Calculated properties

Calculations on the (110) surface plane of Cs2S (cesium sulfide) in Pnma, No. 62 (13.5 Å thick) with rev-vdW-DF2 yield an electron affinity of 1.56 eV. Calculations on the (100) surface plane of LiCaBi in Pnma, No. 62 (7.7 Å thick) with PBEsol yield an electron affinity of 3.08 eV. With HSE06, we obtain for a slab cut parallel to the (010) plane of IrAsTe (slab thickness of about 12 Å) an electron affinity of 4.27 eV. Calculations on the (10-10) surface plane of HgZnO2 in R-3m, No. 166 (5.5 Å thick) with HSE06 yield an electron affinity of 4.71 eV. Calculations on the (100) surface plane of Cd3Zn2S3Se2 in Imm2, No. 44 (4.0 Å thick) with r2SCAN yield an electron affinity of 3.50 eV. With HISS+SOC, we obtain for the (100) surface of Li2SrSnSe4 in I-42m (7.0 Å film) an electron affinity of 3.69 eV. With mBEEF, we obtain for the (010) surface plane of ScAgTe2O8 in Cmmm, No. 65 (10.7 Å thick) an electron affinity of 5.97 eV. Calculations on the (110) surface plane of MgZn3O4 in Cmcm, No. 63 (11.0 Å thick) with r²SCAN+rVV10 yield an electron affinity of 3.60 eV. With rVV10, we obtain for an atomically thin sheet of WSeTe in Pmmn, No. 59 (2L) an electron affinity of 3.91 eV. With SCAN+rVV10, we obtain for S substituting for Se in a sheet of TeSe2 (1 in 24) an electron affinity of 5.26 eV. With optPBE-vdW, we obtain for the (010) surface of K2CaSn2S4 in C2/m (8.1 Å film) an electron affinity of 3.32 eV. With HSEsol, we obtain for the (100) surface plane of RhAsP in P2_1/c, No. 14 (10.9 Å thick) an electron affinity of 5.21 eV. Calculations on the (100) surface of Na5HCl4 in I4/mmm (7.8 Å film) with PBEsol yield an electron affinity of 1.84 eV. With HSE06, we obtain for the (010) surface of Bi3AsSe3 in P21/m (10.5 Å film) an electron affinity of 4.52 eV. With MS1, we obtain for an atomically thin sheet of MgI2 (magnesium iodide) in R-3m, No. 166 (2L) an electron affinity of 2.42 eV. With LDA, we obtain for the (010) surface plane of InAl3P4 in Cm, No. 8 (3.9 Å thick) an electron affinity of 3.93 eV. Calculations on the (100) surface plane of MgCu2GeSe4 in I-42m, No. 121 (14.3 Å thick) with LDA yield an electron affinity of 5.33 eV. With HISS, we obtain for a neutral Se monovacancy (V_Se) (site 1 of 2) in a sheet of HBiSe2O6 (30-atom supercell) (remark: doubtful) an electron affinity of 2.81 eV. Calculations on the (001) surface of K2OsBr6 in C2/m (17.8 Å film) with r2SCAN yield an electron affinity of 5.02 eV. With HSEsol, we obtain for the (010) surface plane of TiVO4 in Imm2, No. 44 (3.8 Å thick) (remark: doubtful) an electron affinity of 4.36 eV. Calculations on the (010) surface of Cd4HgTe5 in Cm (4.6 Å film) with PBEsol yield an electron affinity of 3.48 eV. Calculations on the (010) surface plane of SnGe5 in P2_1/m, No. 11 (4.1 Å layer with hydrogen surface passivation) with vdW-DF2 yield an electron affinity of 3.72 eV. With PBEsol, we obtain for the (110) surface plane of CsHgBrI2 in P2_1/m, No. 11 (10.2 Å thick) an electron affinity of 3.90 eV. Calculations on the (001) surface plane of Ca3VN3 in Cmcm, No. 63 (5.0 Å thick) with HSE06 yield an electron affinity of 1.70 eV.